- pristine surface of amorphous InGaZnO4, surface Ga atom (bonded to 3 O, and to O of the adsorbate; 2.0 Å below the adsorbate-free surface's top heavy atom) beside reacted MoO2Cl2 (split into ClMoO2 (on Ga and O) and Cl (on Zn)), surface coverage 0.86 nm⁻²: r2SCAN+rVV10 (remark: one small patch, and a learned potential made the glass; other products may be lower) shortest Ga-O bond distance 1.78 angstrom, distance from Ga to its farthest bonded O neighbor 1.86 angstrom, d(Ga–O_ads) 1.89 angstrom
- bare β-Ga2O3(010), surface Ga atom (bonded to 3 O, and to O of the adsorbate; 0.1 Å below the adsorbate-free surface's top heavy atom) beside the adsorbed product of the step MoO2Cl2 → MoO2Cl* + Cl*, coverage 0.73 per nm²: r2SCAN+rVV10 (remark: the surface is metastable, as it has a lower form; the product may have lower forms) shortest Ga-O bond distance 1.76 angstrom, distance from Ga to its farthest bonded O neighbor 1.92 angstrom, d(Ga–O_ads) 1.89 angstrom